First-principles data

Pd<sub>5</sub>Sn (space group R32, rhombohedral), lithium at the palladium position (next to 10 Pd and 2 Sn), 1 out of 20 by DFT-r2SCAN → unit-cell parameter a 4.832 Å, c-axis length 13.87 Å, average nearest-neighbor distance at the 12-coordinate dopant site 2.788 Å, volumetric strain based on volume per atom -0.363 %
BiTe2 (space group C2/m), S substituting for Te (site 3 of 4), 1 in 24 by r²SCAN+D3(BJ) → unit-cell parameter a 18.13 Å, b-axis length 4.417 Å, c-axis length 13.12 Å, mean dopant–nearest-neighbour distance 2.431 Å, volumetric strain based on volume per atom -1.399 %
In5NAs4 (space group I-4) by DFT-r2SCAN → unit-cell parameter a 9.268 Å, c-axis length 5.891 Å
Sc<sub>2</sub>MoGa<sub>5</sub> (space group I4mm, tetragonal) by DFT-r2SCAN → unit-cell parameter a 6.185 Å, c-axis length 6.945 Å, mass density 6.682 g/cm^3, mean nearest-neighbour distance 2.643 Å, min. internuclear distance 2.585 Å
Ni<sub>2</sub>Sn (space group P6<sub>3</sub>/mmc, hexagonal) by DFT-r2SCAN → unit-cell parameter a 4.246 Å, c-axis length 5.223 Å
yttrium tantalate (YTaO<sub>4</sub>) (space group Pmn2<sub>1</sub>, orthorhombic) by DFT-HSE06 → unit-cell parameter a 3.545 Å, b-axis length 7.901 Å, c-axis length 5.461 Å, mass density 7.249 g/cm^3, mean nearest-neighbour distance 1.999 Å, min. internuclear distance 1.830 Å [experiment: YTaO4 (phase not stated): density 7.5 g/cm³ (Nb-activated phosphor)]
Ti5S4 (space group I4/m) by DFT-r2SCAN → unit-cell parameter a 9.383 Å, c-axis length 3.364 Å
La6PtSe5 (space group C2/m), Sr substituting for La (site 1 of 2), 1 in 18 by DFT-r2SCAN → unit-cell parameter a 7.525 Å, b-axis length 12.98 Å, c-axis length 7.503 Å, average nearest-neighbor distance at the 6-coordinate dopant site 3.108 Å, volumetric strain based on volume per atom 0.377 %
RuAg2Zn5 (space group C2/m), Mg substituting for Zn (next to 4 Ru and 8 Zn), 1 in 20 by DFT-r2SCAN → unit-cell parameter a 5.557 Å, b-axis length 5.551 Å, c-axis length 8.074 Å, average nearest-neighbor distance at the 12-coordinate dopant site 2.739 Å, volumetric strain based on volume per atom 0.814 %
Ti3ZnO (space group Cmcm) by DFT-r2SCAN → unit-cell parameter a 3.077 Å, b-axis length 10.46 Å, c-axis length 8.320 Å
Ba<sub>2</sub>Mn<sub>2</sub>As<sub>2</sub>O (space group C2/m, monoclinic) by DFT-r2SCAN → unit-cell parameter a 12.04 Å, b-axis length 4.200 Å, c-axis length 7.530 Å
Gd<sub>3</sub>Cu<sub>3</sub>Sb<sub>4</sub> (space group I-43d, cubic), tin at the antimony position, 1 out of 16 by DFT-PBEsol → unit-cell parameter a 9.499 Å, average nearest-neighbor distance at the 3-coordinate dopant site 2.632 Å, volumetric strain based on volume per atom 0.146 %
wolframite-type indium vanadate, nickel at the indium position, 1 out of 4 by DFT-r2SCAN → unit-cell parameter a 4.644 Å, b-axis length 5.617 Å, c-axis length 4.916 Å, average nearest-neighbor distance at the 6-coordinate dopant site 2.040 Å, volumetric strain based on volume per atom -2.680 %
Ag<sub>3</sub>SbTe<sub>4</sub> (space group Pmn2<sub>1</sub>, orthorhombic) by DFT-r2SCAN → unit-cell parameter a 9.047 Å, b-axis length 7.840 Å, c-axis length 7.484 Å
hexagonal tungsten trioxide (space group P6<sub>3</sub>/mcm, hexagonal), fluorine at the oxygen position (next to 1 W), 1 out of 18 by DFT-r2SCAN → unit-cell parameter a 7.441 Å, c-axis length 7.524 Å, mean dopant–nearest-neighbour distance 2.021 Å, volumetric strain based on volume per atom 0.438 %
Ti<sub>5</sub>Sn<sub>3</sub> (space group P6<sub>3</sub>/mcm, hexagonal), hafnium at the titanium position (15-fold site), 1 out of 20 by DFT-r2SCAN → unit-cell parameter a 8.042 Å, c-axis length 5.432 Å, average nearest-neighbor distance at the 15-coordinate dopant site 3.233 Å, volumetric strain based on volume per atom 0.599 %
Ca<sub>2</sub>PtAu (space group Amm2, orthorhombic), zirconium at the calcium position (next to 4 Au and 3 Pt), 1 out of 12 by DFT-r2SCAN → unit-cell parameter a 4.516 Å, b-axis length 3.915 Å, c-axis length 10.66 Å, average nearest-neighbor distance at the 7-coordinate dopant site 2.864 Å, volumetric strain based on volume per atom -1.427 %
MoNi14Ga (space group P4/mmm), Pt substituting for Ni (site 1 of 5), 1 in 28 by DFT-r2SCAN → unit-cell parameter a 5.011 Å, c-axis length 7.070 Å, average nearest-neighbor distance at the 12-coordinate dopant site 2.535 Å, volumetric strain based on volume per atom 1.565 %
D019 WIr<sub>3</sub>, indium at the iridium position, 1 out of 18 by DFT-r2SCAN → unit-cell parameter a 5.532 Å, c-axis length 4.432 Å, average nearest-neighbor distance at the 12-coordinate dopant site 2.794 Å, volumetric strain based on volume per atom 1.546 %
VNbO4 (space group I-4m2), Sn substituting for Nb, 20% Sn by DFT-r2SCAN → unit-cell parameter a 3.865 Å, c-axis length 9.803 Å, average nearest-neighbor distance at the 6-coordinate dopant site 2.044 Å, volumetric strain based on volume per atom 0.616 %
Sr<sub>8</sub>AuP<sub>5</sub> (space group I-4, tetragonal), oxygen at the phosphorus position (site 2 of 2), 1 out of 10 by DFT-r2SCAN → unit-cell parameter a 9.363 Å, c-axis length 9.292 Å, volumetric strain based on volume per atom 0.725 %
aluminum selenide (Al<sub>2</sub>Se<sub>3</sub>) (space group P3m1, trigonal) by r²SCAN+D3(BJ) → unit-cell parameter a 3.745 Å, c-axis length 9.403 Å
FePt<sub>2</sub>Zn (space group P4/mmm, tetragonal) by DFT-r2SCAN → unit-cell parameter a 2.796 Å, c-axis length 7.178 Å
Cr<sub>2</sub>MoVO<sub>6</sub> (space group R3, rhombohedral), antimony at the chromium position (site 2 of 2), 1 out of 8 by DFT-PBEsol → unit-cell parameter a 4.839 Å, c-axis length 14.62 Å, average nearest-neighbor distance at the 6-coordinate dopant site 2.210 Å, volumetric strain based on volume per atom 4.434 %